DFT results

crystal & space group & system & theory & remark & result \\
\hline
hafnium nitride & Fm-3m & Sn_N & r²SCAN & not checked against measurements & solution energy (against bulk Sn and N2) 10.96 eV \\
TiSi2 & Cmcm & Ag on Ti's site, rich limits set by the pure elements or spontaneous vacancies, ignoring other compounds & RPBE on r²SCAN geometries & not checked against measurements & solution energy (Ti-rich, Ag from bulk Ag) 4.11 eV; solution energy (Si-rich, Ag from bulk Ag) 2.73 eV \\
purple plague & Fm-3m & Mg_Al, chemical potentials bounded by the elemental phases or spontaneous vacancy formation, competing compounds not considered & RPBE on r²SCAN geometries & not checked against measurements & solution energy (Au-rich, Mg from bulk Mg) -0.66 eV; solution energy (Al-rich, Mg from bulk Mg) -0.03 eV \\
dinickel silicide & Pnma & Fe_Si & r²SCAN & not checked against measurements & solution energy (against bulk Fe and bulk Si) 1.58 eV \\
interstitial Sn in amorphous HfO2 & - & in charge state +3, EF = (E_VBM + E_CBM)/2, averaged over the most favourable site per cell & DD-PBE0 on r²SCAN geometries & not checked against measurements; a learned potential made the glass; the glass settled further in some cells & solution energy (against a free Sn atom) -1.19 eV \\
nickel disilicide & Fm-3m & Ti_Ni & optB86b-vdW on r²SCAN geometries & not checked against measurements & solution energy (against bulk Ti and bulk Ni) 1.74 eV \\
molybdenum monocarbide & P-6m2 & W_Mo & optB86b-vdW on r²SCAN geometries & not checked against measurements & solution energy (against bulk W and bulk Mo) -0.04 eV \\
niobium diboride & P6/mmm & Ag_B & optB86b-vdW on r²SCAN geometries & not checked against measurements & solution energy (against bulk Ag and bulk B) 4.73 eV \\
WSi2 & I4/mmm & Hf on Si's site & optB86b-vdW on r²SCAN geometries & not checked against measurements; may not be converged with the cell's size & solution energy (against bulk Hf and bulk Si) 1.82 eV \\
TiSi2O6 (amorphous) & - & one N2 molecule, guest in the most stable position of one cell, its centre 2.55 Å from the nearest atom of the empty glass, nearest guest–host pair N–Ti at 2.40 Å & r²SCAN on r²SCAN+rVV10 geometries & not checked against measurements; a learned potential made the glass & solution energy (from the free gas, negative if bound) 0.07 eV \\
rhodium silicide & Pnma & Ni_Si, chemical potentials bounded by the elemental phases or spontaneous vacancy formation, competing compounds not considered & RPBE on r²SCAN geometries & not checked against measurements & solution energy (Rh-rich, Ni from bulk Ni) 1.00 eV; solution energy (Si-rich, Ni from bulk Ni) 2.58 eV \\
interstitial K in amorphous Ta39Al14N47 & - & initially placed in the largest voids and relaxed, averaged over sites & r²SCAN & not checked against measurements; a learned potential made the glass & solution energy (against bulk K) 2.18 eV \\